Compound  Space group  Theory  Energy relative to the composition-weighted average of ZnTe and CdTe in their F-43m forms [meV per atom]
ordered Zn0.75Cd0.25Te  No. 215  PBE  10.00